Calculated properties

- amorphous Ga-Zn mixed oxide with a molar Ga-to-Zn ratio of 1:5, Ga atom (bonded to 4 O; 3.93 Å from the defect) at an O vacancy holding one H (charge -1; as H on metal; the missing O was bonded to 4 Zn; nearest metals Zn at 1.9 Å, Zn at 2.0 Å, Zn at 2.1 Å, Zn at 2.2 Å and Zn at 3.4 Å): r²SCAN (remark: such values missed their lab check; a learned potential made the glass; it may ionize in a larger cell; metals trap two of the electrons, and in HSE06 such forms are almost never as stable as charge +1) quadrupole coupling C_Q of ⁷¹Ga 12.7 MHz, field-gradient asymmetry η 0.57
- (Zn, Si)-codoped w-Al0.67Sc0.33N with Zn on 8.33% and Si on 8.33% of cation sites, fully relaxed, one Al24Sc16Si4Zn4N48 SQS, lowest unconstrained polarization switching pathway found for 48 f.u.: GGA-PBEsol (remark: not checked against measurements) switching barrier 58.7 meV per formula unit
- SiH2Cl2(ads) → SiH2Cl(ads) + Cl(ads) over Cl-precovered (7.2 per nm²) Ru/Si-terminated RuSi(110) of the CsCl type, surface cell area 0.97 nm²: optB88-vdW//rev-vdW-DF2 (remark: not checked against measurements; the layer rearranges into a higher form than its reference, and a lower one may exist) reaction energy (each species adsorbed separately) 0.00 eV
- amorphous In-Ga mixed oxide with a molar In-to-Ga ratio of 2:1, O atom (bonded to 2 In and 1 Ga; 3.59 Å from the defect) at an O vacancy (charge 0; the missing O was bonded to 4 In; nearest metals In at 1.8 Å, In at 2.1 Å, In at 2.3 Å, In at 2.7 Å and Ga at 3.7 Å): LAK on r2SCAN geometries (remark: such values missed their lab check; a learned potential made the glass) quadrupole coupling C_Q of ¹⁷O 4.93 MHz
- glassy Si4O5N2, reaction Si-N + H2 → Si-H + H-N of one molecule with one Si-N bond, one site selected as typical, initial bond length 1.74 Å, attacked Si linked to 2 O and 2 N, leaving-group N to 3 Si at 115° and 126° to the bond being broken: r2SCAN+rVV10 (remark: a learned potential made the glass; the highest of 3 saddles; rough, as the saddle's unstable mode wasn't resolved) zero-point correction to the transition-state energy (relative to the free gas and the empty glass) 0.23 eV
- gas-phase reaction of Al(N(CH3)2)3 with N2H4 to form Al(N(CH3)2)2(NH2NH) and HN(CH3)2: transition-state theory with Eckart tunneling on ωB97M-V//ωB97X-D3(BJ) (remark: this method missed its lab check on rates; a lower saddle may exist; overstated, as the saddle lies below the reactants) log10 of the reaction probability per collision (100 °C, high-pressure limit) -2.1, log10 of the reaction probability per collision (200 °C, high-pressure limit) -2.7, log10 of the reaction probability per collision (300 °C, high-pressure limit) -3.0, log10 of the reaction probability per collision (400 °C, high-pressure limit) -3.3
- amorphous Ga-Zn mixed oxide with a molar Ga-to-Zn ratio of 1:1, O atom (bonded to 1 Ga and 3 Zn; to 1 Ga and 2 Zn without the defect; 3.09 Å from the defect) at interstitial H (charge -1; as H on metal; nearest metals Zn at 1.7 Å, Ga at 1.8 Å, Zn at 3.1 Å, Zn at 3.2 Å and Ga at 3.2 Å): r²SCAN (remark: such values missed their lab check; a learned potential made the glass; usually not the lowest form at this charge) quadrupole coupling C_Q of ¹⁷O -3.84 MHz, field-gradient asymmetry η 0.71
- amorphous In-Zn oxide (In:Zn = 1:1), In atom (bonded to 6 O; 3.57 Å from the defect) at interstitial H (charge -1; as a hydroxyl; nearest metals In at 2.6 Å, Zn at 2.6 Å, In at 2.6 Å, In at 2.9 Å and Zn at 2.9 Å): r²SCAN (remark: not checked against measurements; a learned potential made the glass; metals trap two of the electrons, and in HSE06 such forms are almost never as stable as charge +1; includes a lasting rearrangement of the glass; without the cell's charged background, about 0.2 eV higher per unit of positive charge; with the core hole its sign may differ) initial-state In 1s binding-energy shift (relative to its element's mean in the defect-free film) -0.14 eV, initial-state In 1s binding-energy shift (relative to the same atom without the defect) 0.07 eV
- 2H-MoS2, N_S, 2H polytype, at the measured lattice, charge -1, C3v symmetry, local vibrational mode: the 2nd highest of 3, 2-fold degenerate: r²SCAN share of the mode's kinetic energy (on the defect's N) 0.92, share of the mode's kinetic energy (on a Mo 2.02 Å from the defect's N, the higher in share of 2 such) 0.02, share of the mode's kinetic energy (on a Mo 2.02 Å from the defect's N, the lower in share of 2 such) 0.02
- amorphous Ga-Zn mixed oxide with a molar Ga-to-Zn ratio of 5:1, O atom (bonded to 3 Ga; 3.08 Å from the defect) at an O vacancy holding one H (charge -1; as H on metal; the missing O was bonded to 3 Ga; nearest metals Ga at 1.8 Å, Ga at 1.8 Å, Ga at 1.9 Å, Zn at 3.6 Å and Ga at 3.6 Å): r²SCAN (remark: not checked against measurements; a learned potential made the glass; metals trap two of the electrons; without the cell's charged background, about 0.2 eV higher per unit of positive charge; with the core hole its sign may differ) initial-state O 1s binding-energy shift (relative to its element's mean in the defect-free film) 0.14 eV, initial-state O 1s binding-energy shift (relative to the same atom without the defect) 0.17 eV
- clean InP(110) slab, surface In atom (bonded to H and 3 P; 0.1 Å below the adsorbate-free surface's top heavy atom) beside the adsorbed product of the step H2 → H* + H* (H2 dissociates at a bond to H), coverage = 0.68/nm2: r2SCAN ΔSCF on r2SCAN+rVV10 geometries (remark: its lab check passed, but had no case like this; the product may have lower forms) core-level In 3d5/2 binding-energy shift (relative to the substrate's own line) -0.20 eV, initial-state part of the In 3d5/2 shift (relative to the substrate's own line) -0.49 eV, final-state (screening) part of the In 3d5/2 shift (relative to the substrate's own line) 0.29 eV
- hexagonal Ti5Si3 (No. 193), H_i, at 1 bar H2, assuming no compound formation: RPBE on rescaled r2SCAN geometries (remark: not checked against measurements) log10 of the solubility in H atoms per host atom (800 °C) -2.1